Computed values

am-InGaZnO4, O atom (bonded to 1 Ga and 3 Zn; 2.94 Å from the defect) at an O vacancy holding one H (charge -1; as H on metal; the missing O was bonded to 1 In, 1 Ga and 1 Zn; nearest metals In at 1.6 Å, Ga at 1.7 Å, Zn at 2.5 Å, Zn at 2.7 Å and Ga at 3.7 Å); r2SCAN (remark: not checked against measurements; a learned potential made the glass; metals trap two of the electrons, and in HSE06 such forms are almost never as stable as charge +1; without the cell's charged background, about 0.2 eV higher per unit of positive charge; with the core hole its sign may differ); O 1s binding energy shift in the initial-state approximation, relative to the O mean in the pristine film 0.49 eV; initial-state oxygen 1s core-electron binding energy minus that of the same atom without the defect 0.22 eV
amorphous In-Ga-Zn oxide (In:Ga:Zn = 1:1:4), O atom (bonded to 1 In and 2 Ga; 2.99 Å from the defect) at interstitial H (charge -1; as a hydroxyl; nearest metals Ga at 2.5 Å, In at 2.5 Å, In at 2.6 Å, In at 2.7 Å and Zn at 2.8 Å); r2SCAN (remark: not checked against measurements; a learned potential made the glass; it may ionize in a larger cell; metals trap two of the electrons, and in HSE06 such forms are almost never as stable as charge +1; includes a lasting rearrangement of the glass; without the cell's charged background, about 0.2 eV higher per unit of positive charge; with the core hole its sign may differ); O 1s binding energy shift in the initial-state approximation, relative to the O mean in the pristine film 0.28 eV; initial-state oxygen 1s core-electron binding energy minus that of the same atom without the defect 0.02 eV